Simulation summary

- HfTaTe4 in P2/m, sheet, 1 layer: PBE+D3(BJ) formation energy -0.40 eV/atom
- Sc5InN6 in C2/m: PET-OMat-S (machine-learned potential) formation energy -1.58 eV/atom